Compound & Space group & Functional & Density [g/cm³] & Energy above competing phases [meV/atom] & Cohesive energy [eV/atom] & States at Fermi level [per eV per atom] \\
\hline
FePd$_{6}$AlB & P4 & r2SCAN meta-GGA & 9.66 & 47 & 4.72 & 0.35 \\